KNbO3 (Pm-3m), +2.25% biaxial strain in the (001) plane | PBEsol | theoretical density: 4.550 g/cm³ | average nearest-neighbor distance: 2.174 Å | minimum first-shell distance around K: 2.840 Å | longest K bond length in the first coordination shell: 2.882 Å | lattice strain perpendicular to the (001) planes: -0.781 % [observed: unstrained KNbO3 (cubic perovskite, Pm-3m): density 4.634 g/cm³ (calculated from crystal structure)]
cubic TaMoCo4 (F-43m) | PBEsol | theoretical density: 11.87 g/cm³ | average nearest-neighbor distance: 2.464 Å | lattice parameter a: 6.596 Å | average of the 16 shortest interatomic distances from the Ta site: 2.765 Å
monoclinic Pt5NiGe2Si (Pm) | PBE | theoretical density: 14.85 g/cm³ | average nearest-neighbor distance: 2.442 Å | lattice parameter a: 6.519 Å | cell length b: 3.572 Å | unit-cell parameter c: 6.621 Å | β (conventional cell): 118.9 °
cubic Cs2AuAsF6 (Fm-3m) | PBEsol | theoretical density: 5.854 g/cm³ | average nearest-neighbor distance: 2.320 Å | lattice parameter a: 9.043 Å | average of the 2 shortest interatomic distances from the F site: 2.261 Å
orthorhombic Na2HgSiO4 (C222_1) | r2SCAN | theoretical density: 4.875 g/cm³ | average nearest-neighbor distance: 1.868 Å | lattice parameter a: 7.820 Å | cell length b: 8.361 Å | unit-cell parameter c: 7.057 Å | average of the 4 shortest interatomic distances from the Hg site: 2.255 Å
monoclinic InGaAl2Se6 (Cm) | LDA | theoretical density: 4.447 g/cm³ | average nearest-neighbor distance: 2.414 Å | lattice parameter a: 16.46 Å | cell length b: 3.752 Å | unit-cell parameter c: 10.37 Å | β (conventional cell): 123.8 °
hexagonal NiAg9 (P-6m2) | r2SCAN | theoretical density: 10.24 g/cm³ | average nearest-neighbor distance: 2.811 Å | lattice parameter a: 2.869 Å | unit-cell parameter c: 23.42 Å | average of the 12 shortest interatomic distances from the Ag site: 2.880 Å
tetragonal HfZrGa6 (I4mm) | PBEsol | theoretical density: 8.618 g/cm³ | average nearest-neighbor distance: 2.772 Å | lattice parameter a: 3.920 Å | unit-cell parameter c: 17.26 Å | average of the 12 shortest interatomic distances from the Ga site: 2.867 Å